Within r²SCAN, TcTaSn₁₅Zr₇O₄₈ (011) [P1, #1] is found to have a surface energy of 1.17 J/m2.
Within GGA-PBEsol, Pt₈K₂P (160) [Amm2, #38] is found to have a surface energy of 1.24 J/m2.
GaNi₃GeSi₄ (10-12) [P3m1, #156] (NSP calculation) was studied in r²SCAN, where its surface energy equals 1.21 J/m2.
BeGeAs₂ (210) [Pna2₁, #33] was studied in r²SCAN (remark: may be polar), where its surface energy equals 0.87 J/m2.
α-As₄S₄ (001) was studied in r2SCAN+rVV10 (remark: perhaps lowered by a distortion), where its surface energy equals 0.21 J/m2.
The (10-14) surface of RbBe2(BO3)F2 [R32] was studied in r²SCAN, where its surface energy equals 0.51 J/m2.
Within r²SCAN, GaCu₆Ge (100) [Pmm2, #25] is found to have a surface energy of 1.20 J/m2.
Within r²SCAN, the (10-11) surface of CaLa2Cu6 [P6/mmm] is found to have a surface energy of 1.06 J/m2.
Within r²SCAN, WTaCN (20-21) [P3m1, #156] is found to have a surface energy of 3.31 J/m2.
Within r²SCAN, NbCr₂O₆ (211) [P4₂/mnm, #136] is found to have a surface energy of 1.20 J/m2.
Within r²SCAN, the (10-14) surface of ScAlO3 [R3c] is found to have a surface energy of 1.80 J/m2.
TaCaO₃ (210) [Pnma, #62] was studied in r²SCAN, where its surface energy equals 1.09 J/m2.